Simulation summary

* Mg2PtSi2 (space group P4/mbm): r²SCAN Vzz(Si) -1.47 ×10²¹ V/m²
* Ag4 Au2 Ba3 (space group C2/m): r²SCAN Vzz(Au) 23.5 ×10²¹ V/m², Au quadrupolar asymmetry parameter ηQ 0.03, unsigned quadrupole coupling constant (QCC) of Au 310 MHz, highest-frequency Au NQR line 155 MHz
* Ir1 Mg3 Pd2 Y3 (space group P-62m): r²SCAN Vzz(Ir) 7.43 ×10²¹ V/m², Ir quadrupolar asymmetry parameter ηQ 0.00, unsigned quadrupole coupling constant (QCC) of Ir 147 MHz, highest-frequency Ir NQR line 73.3 MHz
* Cs1 Hg1 Te2 Tl1 (space group P2/c): r²SCAN+rVV10 Vzz(Hg) -57.5 ×10²¹ V/m², Hg quadrupolar asymmetry parameter ηQ 0.06, unsigned quadrupole coupling constant (QCC) of Hg 538 MHz, highest-frequency Hg NQR line 269 MHz